## W3HfO8 [P1]
GGA-PBE results
remark: doubtful: the cell and its end members may not have kept one structure
ΔE_mix vs. P21/c HfO2 and P21/c WO2: 70.30 meV per atom